Computed values

Q: What does r2SCAN+rVV10 on rescaled r2SCAN geometries give for F bound to the N vacancy in Ta₂N [#162] (the lowest of the inequivalent N sites, F next to 4 Ta and 2 N) (remark: not checked against measurements; includes the vacancy's move to another kind of site)?
A: The interstitial F–vacancy binding energy without zero-point correction (positive = attractive) is 0.89 eV and the trapping energy of interstitial fluorine at the vacancy (positive if trapping is favourable, including r2SCAN zero-point energy) is 0.89 eV.